Calculated properties

Q: What does DFT-r2SCAN give for the neutral Se vacancy (V_Se) (site 2 of 2) in Sc₄SiSe₃ (I4/mmm) (32-atom cell)?
A: The density of states within about 0.4 eV of the Fermi level is 0.425 states/eV per atom.

Task: estimate the DFT-PBEsol result for InGaNb₂O₈ (P2).
Answer: volume 11.3 Å³ per atom

Task: estimate the DFT-HSE06 result for the Heusler ScCu₂Al (110) surface (8.7 Å film).
Answer: theoretical band gap 0.00 eV

Q: What does HISS give for the (100) surface of Sc5Bi4Se (I4/mmm) (8.3 Å film)?
A: The density of states within about 0.2 eV of the Fermi level is 0.317 states/eV per atom.

Task: estimate the DFT (LDA) result for Na incorporated on the Ge sublattice (Na_Ge) in Sc₅Ge₃ (P6₃/mcm) (1 in 12).
Answer: density of states within about 0.4 eV of the Fermi level 0.836 states/eV per atom

Q: What does DFT-HSE06 give for Sn incorporated on the Sb sublattice (Sn_Sb) (next to 1 Al and 3 Ga) in Ga₅Al₃As₆Sb₂ (Pm) (1 in 4)?
A: The theoretical widest gap near the Fermi level is 0.623 eV and the theoretical gap between filled and empty levels is 0.000 eV.

Task: estimate the DFT (LDA) result for PtNi₅Al₆ (Cmmm).
Answer: density of states within about 0.4 eV of the Fermi level 0.423 states/eV per atom

Q: What does DFT-HSE06 give for Ti₃TaCu₂ (P4/mmm) (remark: doubtful: this method may have relaxed the cell to another structure than the given one)?
A: The bulk modulus is 142 GPa.

Q: What does HSE06+D3(BJ) give for a neutral S-on-Se antisite (site 3 of 3) in ZrPtSSe3 (Pm) (24-atom cell)?
A: The theoretical widest gap near the Fermi level is 0.866 eV and the theoretical gap between filled and empty levels is 0.866 eV.

Q: What does PET-OMat-S (machine-learned potential) give for ZrNbNi₂Ge₄ (P4mm)?
A: The volume is 15.7 Å³ per atom.

Q: What does optB86b-vdW give for the CrWCN (112̄0) surface (P3m1) (8.4 Å film)?
A: The theoretical band gap is 0.00 eV.

Q: What does DFT-PBEsol give for the double perovskite Ca₂AlTaO₆ (010) surface (5.4 Å film)?
A: The surface energy is 1.28 J/m².

Q: What does optPBE-vdW give for Sr₂HfBiO₆ (C2/m)?
A: The theoretical band gap is 0.00 eV.

Q: What does optPBE-vdW give for ScTiSi (P4/nmm) (remark: without LO-TO splitting)?
A: The highest zone-center phonon is 314 cm⁻¹.

Task: estimate the DFT-HSE06 result for the Ba₂Pt₂Al (101̄0) surface (R3̄m) (7.5 Å film).
Answer: work function 2.81 eV

Task: estimate the r2SCAN+rVV10+SOC result for the neutral Sb vacancy (V_Sb) (next to 4 Ga) in ordered In₀.₂₅Ga₀.₇₅Sb (Pmm2) (32-atom cell, from the pure elements) (remark: doubtful: it includes the strain energy of another functional's geometry).
Answer: formation energy 3.68 eV

In experiments on undoped MgGeP2 (sphalerite, F-43m), the band gap is 2.0 eV.
Task: estimate the DD-r2SCANH result for Be incorporated on the Mg sublattice (Be_Mg) in magnesium germanium phosphide (I4̄2d) (1 in 10).
Answer: theoretical widest gap near the Fermi level 2.312 eV and theoretical gap between filled and empty levels 2.312 eV

Task: estimate the DFT-HSE06 result for Cr incorporated on the Mn sublattice (Cr_Mn) in beta-manganese dioxide (P4₂/mnm) (1 in 8).
Answer: net spin moment of the cell 1 μB and largest spin moment on one atom 2.540 μB

Q: What does DFT-HSE06 give for the (100) surface of Na2UO4 (Pbam) (14.2 Å film)?
A: The electron affinity is 3.10 eV.

Q: What does optB86b-vdW give for RuPtNi2Al4 (P4mm)?
A: The density of states within about 0.2 eV of the Fermi level is 0.414 states/eV per atom.

Task: estimate the DFT-HSE06 result for the Co₂Ga₂Sn (0001) surface (P3̄m1) (14.6 Å film).
Answer: density of states within about 0.2 eV of the Fermi level 0.527 states/eV per atom

Task: estimate the DFT-PBEsol result for LaCr₄Se₈ (R3̄m).
Answer: density of states within about 0.4 eV of the Fermi level 0.412 states/eV per atom, spin polarisation near the Fermi level 86.37 % and largest spin moment on one atom 2.796 μB

Q: What does r2SCAN+rVV10 give for MnAsSeS₃ (P1̄)?
A: The density of states within about 0.4 eV of the Fermi level is 0.214 states/eV per atom, the spin polarisation near the Fermi level is 7.34 %, the largest spin moment on one atom is 2.934 μB and the energy of mixing from MnAsSe4 and MnAsS4 in the C2/m structure is 8.425 meV/atom.

Q: What does r2SCAN+D3(BJ) give for the (11-20) surface of RbLaSe2 (R-3m) (17.6 Å film)?
A: The theoretical smallest direct gap is 2.308 eV.